the reaction CH3CH2I* → C2H5* + I* on Ru(0001) precovered with 1.3 PhEt per nm², 1.59 nm² cell, PhEt: ethylbenzene | rev-vdW-DF2 (remark: this method missed its lab check on clean surfaces' barriers; the clean surface's cell may differ in width) | transition-state destabilization relative to the clean surface, both energies referenced to the gas (positive = less stable): 0.47 eV